molybdenum (Mo) (space group #229), complex of off-centre F_Mo with one H interstitial, 108-site supercell by r2SCAN => F-H distance (in the most stable configuration found) 2.37 Å